DFT results

[DFT (PBEsol)] Mg8S7Se (P3m1): E_f = -1.39 eV per atom
[rev-vdW-DF2] CuCrP2S6 (C2): E_f = -0.44 eV per atom